Calculated properties

We ran r2SCAN on an H atom (neighbours In at 1.81 Å (which has 4 O), In at 2.08 Å (4 O); nearest O at 2.61 and 2.72 Å) at an O vacancy holding one H (charge +1; as H on metal; the missing O was bonded to 2 In and 1 Zn; nearest metals In at 1.9 Å, In at 2.0 Å, In at 3.2 Å, Zn at 3.4 Å and In at 3.4 Å) in InGaZnO4 (amorphous, low density, 5.53 g/cm³) (remark: such values missed their lab check, which had only other elements; a learned potential made the glass; includes a lasting rearrangement of the glass) and found that its quadrupole coupling C_Q of ²H is 0.060 MHz and its field-gradient asymmetry η is 0.18.